Calculated properties

CuIn<sub>3</sub>Sb<sub>2</sub>Te<sub>2</sub> (P-4m2, No. 115), carriers: electrons / HSE06 / HSE06 electron effective mass along the lightest direction 0.05 m0 / HSE06 conduction-band effective mass in the heavy-mass direction 0.05 m0 / assured electron density-of-states effective mass (HSE06) 0.04 m0 / HSE06 Fermi surface complexity factor for electrons 0.8 / assured electron Fermi-surface complexity factor N<sub>v</sub>*K* at the HSE06 level 0.8 / smallest HSE06 direct gap between the first and second conduction bands near the band edge 1.39 eV
Sr<sub>2</sub>PrInTe<sub>5</sub> (Cmc2<sub>1</sub>, No. 36), carriers: both / HSE06 (remark: without spin-orbit coupling) / HSE06 electron effective mass along the lightest direction 0.17 m0 / HSE06 conduction-band effective mass in the heavy-mass direction 10.09 m0 / HSE06 electron DOS mass 0.54 m0 / assured electron density-of-states effective mass (HSE06) 0.54 m0 / HSE06 Fermi surface complexity factor for electrons 2.3 / assured electron Fermi-surface complexity factor N<sub>v</sub>*K* at the HSE06 level 2.3
Ca4ZnO5 (C2/m), carriers: both / HSE06 / HSE06 electron effective mass along the lightest direction 0.40 m0 / HSE06 conduction-band effective mass in the heavy-mass direction 0.48 m0 / assured electron density-of-states effective mass (HSE06) 0.42 m0 / HSE06 Fermi surface complexity factor for electrons 1 / assured electron Fermi-surface complexity factor N<sub>v</sub>*K* at the HSE06 level 1 / smallest HSE06 direct gap between the first and second conduction bands near the band edge 1.71 eV
indium titanate (In<sub>2</sub>TiO<sub>5</sub>) (Pnma, No. 62), carriers: electrons / HSE06 / HSE06 electron effective mass along the lightest direction 0.30 m0 / HSE06 conduction-band effective mass in the heavy-mass direction 0.36 m0 / assured electron density-of-states effective mass (HSE06) 0.32 m0 / HSE06 Fermi surface complexity factor for electrons 1 / assured electron Fermi-surface complexity factor N<sub>v</sub>*K* at the HSE06 level 1 / smallest HSE06 direct gap between the first and second conduction bands near the band edge 0.79 eV
Ba2InNbO6 (Fm-3m), carriers: electrons / HSE06 / HSE06 electron effective mass along the lightest direction 2.39 m0 / HSE06 conduction-band effective mass in the heavy-mass direction 2.39 m0 / assured electron density-of-states effective mass (HSE06) 5.46 m0 / HSE06 Fermi surface complexity factor for electrons 4.2 / assured electron Fermi-surface complexity factor N<sub>v</sub>*K* at the HSE06 level 4.2 / smallest HSE06 direct gap between the first and second conduction bands near the band edge 0.00 eV
BeGeN2 (Pna21), carriers: electrons / HSE06 / HSE06 electron effective mass along the lightest direction 0.33 m0 / HSE06 conduction-band effective mass in the heavy-mass direction 0.42 m0 / assured electron density-of-states effective mass (HSE06) 0.37 m0 / HSE06 Fermi surface complexity factor for electrons 1 / assured electron Fermi-surface complexity factor N<sub>v</sub>*K* at the HSE06 level 1 / smallest HSE06 direct gap between the first and second conduction bands near the band edge 1.28 eV